According to r²SCAN, MgTiB2O6 in R-3 has a shear modulus of 95 GPa and a Young's modulus of 238 GPa.
According to r²SCAN, PtPd2LaB in P4mm has a shear modulus of 48 GPa and a Young's modulus of 129 GPa.
At the r²SCAN level, Zr3HfN4 in P-3m1 shows a shear modulus of 182 GPa and a Young's modulus of 442 GPa.
According to r²SCAN, In2Ba6NaO6 in I4/mmm has a shear modulus of 30 GPa and a Young's modulus of 76 GPa.
According to r²SCAN, Sc2SnS5 in Imm2 has a shear modulus of 30.8 GPa and a Young's modulus of 76.8 GPa.
At the r²SCAN+U level, CoRh2O4 in Pnma shows a shear modulus of 70 GPa and a Young's modulus of 187 GPa.
According to r²SCAN, AgTlS in Pbca has a shear modulus of 10 GPa and a Young's modulus of 27 GPa.
At the r²SCAN level, GaZnGeN3 in Cm shows a shear modulus of 104 GPa and a Young's modulus of 264 GPa.